Simulation summary

At the LAK on r2SCAN geometries level, an In atom (bonded to 5 O and 1 H; to 6 O without the defect; 2.35 Å from the defect) at an O vacancy holding one H (charge -1; as H on metal; the missing O was bonded to 3 In and 1 Ga; nearest metals Ga at 1.5 Å, Zn at 1.9 Å, Ga at 2.2 Å, Zn at 3.2 Å and Ga at 3.3 Å) in a-InGaZnO4 (remark: such values missed their lab check, which had only other elements; a learned potential made the glass; metals trap two of the electrons, and in HSE06 such forms are almost never as stable as charge +1) shows a quadrupole coupling C_Q of ¹¹⁵In of -183 MHz.